Calculated properties

Li<sub>3</sub>Hg (space group Fm-3m) / MS2 / wavenumber of the lowest-lying optical phonon at the Brillouin zone centre (negative if imaginary) 175.3 1/cm
α-magnesium antimonide, biaxially strained by +1% in the (11-20) plane / PET-OMat-S (machine-learned potential) / wavenumber of the lowest-lying optical phonon at the Brillouin zone centre (negative if imaginary) 69.72 1/cm
InGaN2 (space group P3m1), -4.5% uniaxial strain along [1-100] / r²SCAN / wavenumber of the lowest-lying optical phonon at the Brillouin zone centre (negative if imaginary) 103.3 1/cm
CoRu<sub>2</sub>NiSi<sub>4</sub> (space group Pm) / MACE-MPA-0 (machine-learned potential) / wavenumber of the lowest-lying optical phonon at the Brillouin zone centre (negative if imaginary) 117.2 1/cm